Calculated properties

Formula, Symmetry, Case, Theory, Remark, Energy of substitution [eV]
monoclinic Sc8As4S3, C2/m, "tungsten at the scandium position (next to 2 As and 3 S), 1 out of 16", DFT-HSE06, -, 4.88
CaAl2O4, P21/m, "Cd substituting for Ca, 1 in 4", DFT-HSE06, -, 4.41
tetragonal ordered Hf0.25Ti0.75N, I4/mmm, "carbon at the nitrogen position (next to 1 Hf and 5 Ti), 1 out of 16", PET-OMat-S (machine-learned potential), -, 1.54
akimotoite (MgSiO3), R-3, "Rh substituting for Mg, 1 in 14", MACE-MPA-0 (machine-learned potential), -, 6.11
trigonal Hf6VAs2, P31m, "tantalum at the hafnium position (12-fold site), 1 out of 18", r²SCAN+SOC, doubtful: it includes the strain energy of another functional's geometry, 0.13
orthorhombic Gd3InO6, Cmc21, "mercury at the indium position, 1 out of 4", DFT-r2SCAN, -, 4.30
cubic ZrAl3, -, "vanadium at the zirconium position, 1 out of 8", DFT (LDA), doubtful, 1.78
Pt2CuS4, P-1, "Te substituting for S (next to 2 Cu and 2 Pt), 1 in 24", MACE-MPA-0 (machine-learned potential), -, 0.42
vysotskite (PdS), P42/m, "zirconium at the palladium position (site 3 of 3), 1 out of 16", r²SCAN+SOC, -, -2.36
trigonal Bi5SbS4Te5, P3m1, "bromine at the sulfur position (site 1 of 4), 1 out of 12", BEEF-vdW, doubtful: it includes the strain energy of another functional's geometry, -0.22
InAs, -, "titanium at the indium position, 1 out of 16", r²SCAN+D3(BJ), "doubtful: the run may have ended in a false, metastable or unconverged electronic or spin state", 0.29
tetragonal Mg2ZrFeRh4, P4/mmm, "lithium at the magnesium position (site 1 of 2), 1 out of 8", DFT-r2SCAN, -, 0.79
triclinic K2HZnSbS4, P-1, "barium at the potassium position (9-fold site), 1 out of 8", r²SCAN+D4, "doubtful: a missing or small moment may come from starting with too little spin, or none", -0.78
cubic Ta, Im-3m, "copper on a lattice site, 1 out of 32", DFT-PBEsol, -, 0.69
tetragonal Sc2Rh4Pt2B, I4/mmm, "chlorine at the boron position, 1 out of 4", r²SCAN+rVV10, -, 4.67
orthorhombic SbN2F5, Immm, "carbon at the nitrogen position, 1 out of 8", DFT (LDA), doubtful: it includes the strain energy of another functional's geometry, 5.11
Hf2Pt9Zn, P4/mmm, "Pd substituting for Pt (site 2 of 4), 1 in 18", PET-OMat-S (machine-learned potential), -, 0.21
tetragonal W2B, I4/mcm, "gallium at the boron position, 1 out of 8", DFT-PBEsol, -, 2.38
Mg2Zn3Se2Te3, Cm, "Al substituting for Zn (site 1 of 3), 1 in 9", r²SCAN+D3(BJ)-ATM, -, 1.44
trigonal BaMgAsH, P3m1, "sulfur at the arsenic position, 1 out of 9", r²SCAN+D3(BJ), -, -0.06
InGa4N5, Imm2, "C substituting for N (next to 2 Ga and 2 In), 1 in 15", vdW-DF-cx, doubtful: it includes the strain energy of another functional's geometry, 3.60
Co3CuAl4, P2/m, "Ni substituting for Cu, 1 in 4", SevenNet-l3i5 (machine-learned potential), -, -0.44
marcasite-type RuN2, -, "zinc at the ruthenium position, 1 out of 8", DFT-PBEsol, -, 0.46
Sr2FeMoO6, I4/m, "V substituting for Mo, 1 in 4", DFT-PBEsol, -, -1.14
L12-ordered Au3Cu, -, "arsenic at the gold position, 1 out of 24", DFT-HSE06, -, 0.82
tetragonal Ba2AuGa3Al4, P-4m2, "lanthanum at the barium position, 1 out of 8", SevenNet-0 (machine-learned potential), -, -0.46
monoclinic ordered GeS0.25Te0.75, Cm, "phosphorus at the tellurium position (site 1 of 4), 1 out of 12", WC, doubtful: it includes the strain energy of another functional's geometry, 0.66
orthorhombic Sr4Mg3, Cmmm, "zinc at the magnesium position, 1 out of 12", DFT-PBEsol, -, 0.24
ZnSiSb2, I-42d, "P substituting for Sb, 1 in 32", PET-MAD-S 1.6 (machine-learned potential), -, -0.29
LiCu3MnSe4, P-43m, "Fe substituting for Mn, 1 in 4", DFT-r2SCAN, -, 0.58
ZrSnTeS3, -, "phosphorus at the sulfur position (site 1 of 3) in a sheet, 1 out of 18", PET-MAD-S 1.6 (machine-learned potential), -, 2.19
Ti4ZnGeC2, P-6m2, "B substituting for C, 1 in 8", DFT-HSE06, -, 1.37